DFT results

Q: What does hybrid DFT (HSE06) give for interstitial C near the interface of nitrided SiO2 on 4H-SiC(11-20) (0.9 Å into the amorphous SiO2 from interface 2, bonded to 1 N at charge +2, bonded to 1 H + 1 O + 2 Si at charge -2) (remark: one site in one model; this method missed its lab check)?
A: The vertical level above valence band of 4H-SiC (charge +1 to 0) is 0.94 eV, the relaxation energy after the vertical transition (charge +1 to 0) is 0.79 eV, the vertical level above valence band of 4H-SiC (charge 0 to +1) is -0.17 eV, the relaxation energy after the vertical transition (charge 0 to +1) is 0.32 eV and the mass-weighted displacement ΔQ between the charge states (+1/0) is 1.3 amu^½ Å.